The band of the Hf-Cl stretch of Cl bonded to Hf (mixed with the Hf-O stretch of OH bonded to Hf and Sn; one mode per cell) at the reacting site after the step Sn-O-H* + HfCl4 → Sn-O-HfCl3* + HCl (earlier: SnCl4 binds at O-H and loses Cl as HCl, then H2O replaces the grafted group's Cl with OH, releasing HCl (three times)) on α-cristobalite SiO2(101) with 4.9 single silanols per nm² (1.6 nm² cell) was studied in PBEsol (remark: not checked against measurements; the product may have lower forms; less sure, as it couples to atoms that were held), where its IR intensity per cell from the dynamic dipole normal to the surface equals 33 km/mol.

Within r2SCAN+rVV10, the band of the antisymmetric deformation of CH3 bonded to Si (mixed with the umbrella of CH3 bonded to N; 4 modes per cell) at the reacting site after the step SiMe2(NMe2)2 → SiMe2(NMe2)* + NMe2* on adsorbate-free monoclinic HfO2(-111) (cell area 1.3 nm²) (remark: not checked against measurements; the product may have lower forms) is found to have an IR intensity per cell from the dynamic dipole normal to the surface of 3.1 km/mol.

Within rev-vdW-DF2, the band of the N-H stretch of hydrogen-bonded NH bonded to Ga and Hf (one mode per cell) at the reacting site after the step N-H* + HfCl4 → N-HfCl3* + HCl on GaN(10-10) with NH2 and H coadsorbed one per site on all first-layer Ga and N atoms respectively (cell area 1.0 nm²) (remark: not checked against measurements; the product may have lower forms) is found to have an IR intensity per cell from the dynamic dipole normal to the surface of 13 km/mol.

The band of the symmetric C-H stretch of CH3 bonded to Sn (3 modes per cell) at the reacting site before the step O-SnMe3* + H2O → O-SnMe2(OH)* + CH4 (earlier: SnMe4 binds at O-H and loses Me as CH4) on amorphous InGaZnO4 surface with 6.9 OH groups per nm² (cell area 1.2 nm²) was studied in PBEsol (remark: not checked against measurements; one small patch, and a learned potential made the glass), where its IR intensity per cell from the dynamic dipole normal to the surface equals 10 km/mol.

Within r2SCAN+rVV10, the band of the bend of CH bonded to two C and Ru (the 6th highest in wavenumber of 7 such; 4 modes per cell) at the reacting site after the step RuCp2 → Ru(C5H5)* + C5H5* on Ru(0001) covered by a quarter monolayer of hcp-hollow O in a (2×2) structure (cell area 1.0 nm²) (remark: not checked against measurements; the product may have lower forms) is found to have an IR intensity per cell from the dynamic dipole normal to the surface of 0.5 km/mol.

The band of the bend of SiH bonded to three Si (the lower in wavenumber of 2 such; one mode per cell) at the reacting site after the step BH3(g) → BH2* + H* (at neighbouring atoms of two dimers in one row (bare Si and bare Si)) on otherwise hydrogen-saturated 2×1 silicon (001) surface (cell area 2.4 nm²) was studied in rev-vdW-DF2 (remark: not checked against measurements; the product may have lower forms), where its IR intensity per cell from the dynamic dipole normal to the surface equals 0.1 km/mol.

Within r2SCAN+rVV10, the band of the free N-H stretch of hydrogen-bonded NH2 bonded to Hf and Si (one mode per cell) at the reacting site after the step N-H* + Hf(NMe2)4 → N-Hf(NMe2)3* + HNMe2 on β-phase Si3N4 (10-10) surface with areal densities of 4.5 NH2/nm² and 4.5 NH/nm² (cell area 1.3 nm²) (remark: not checked against measurements; the product may have lower forms) is found to have an IR intensity per cell from the dynamic dipole normal to the surface of 0.7 km/mol.

Within r2SCAN+rVV10, the band of the symmetric Mo-F stretch of F bonded to three Mo (one mode per cell) at the reacting site before the step F* + SiF3* → SiF4 (earlier: SiF4 dissociates at its bond to F) on adsorbate-free Mo(110) (cell area 1.1 nm²) (remark: not checked against measurements) is found to have an IR intensity per cell from the dynamic dipole normal to the surface of 0.5 km/mol.

Within r2SCAN+rVV10, the band of the Hf-N stretch of N bonded to two C, Hf and Ir (mixed with the skeletal bend at N bonded to two C, Hf and Ir; one mode per cell) at the reacting site after the step Hf(NMe2)4 → Hf(NMe2)3* + NMe2* on adsorbate-free Ir(111) (cell area 1.0 nm²) (remark: not checked against measurements; the product may have lower forms) is found to have an IR intensity per cell from the dynamic dipole normal to the surface of 1.0 km/mol.

Within PBEsol, the band of the O-H stretch of hydrogen-bonded OH bonded to three Al (the higher in wavenumber of 2 such; one mode per cell) at the reacting site after the step O-H* + HfCl4 → O-HfCl3* + HCl on hydroxylated α-Al2O3(1-102) surface with 4.1 terminal and 4.1 bridging OH groups per nm² (cell area 1.2 nm²) (remark: not checked against measurements; the product may have lower forms; rough, from few k-points) is found to have an in-plane IR intensity per cell (x + y) of 1900 km/mol.

The band of the wag of SH2 bonded to Zn (mixed with the rock of SH2 bonded to Zn; the higher in wavenumber of 2 such; one mode per cell) at the reacting site after the step S-H* + HfCl4 → S-HfCl3* + HCl on zincblende ZnS(110) surface with one H2S adsorbed per surface Zn atom and 1/3 of the molecules dissociated to SH + H (cell area 1.2 nm²) was studied in PBEsol (remark: not checked against measurements; the product may have lower forms), where its IR intensity per cell from the dynamic dipole normal to the surface equals 1.5 km/mol.

The band of the antisymmetric N-C stretch of CH3 bonded to N (3 modes per cell) at the reacting site after the step O-H* + Hf(NMe2)4 → O-Hf(NMe2)3* + HNMe2 on Ge(100)-(2×1), with one OH and one H on each dimer, and every OH on the same side of the row (1.3 nm² cell) was studied in PBEsol (remark: not checked against measurements; another conformer than in r2SCAN+rVV10; the product may have lower forms; rough, from few k-points), where its in-plane IR intensity per cell (x + y) equals 96 km/mol.